Calculated properties

Within r2SCAN, C14 MgCo2 [P63/mmc] is found to have a ρ_calc of 5.97 g/cm³, an energy relative to the most stable decomposition products of 24 meV per atom, a cohesive energy per atom of 3.70 eV per atom and a total density of states (TDOS) at EF of 0.78 per eV per atom. Within rev-vdW-DF2, BeBCN3 [P1, No. 1] is found to have a ρ_calc of 2.28 g/cm³ and an energy relative to the most stable decomposition products of 0 meV per atom.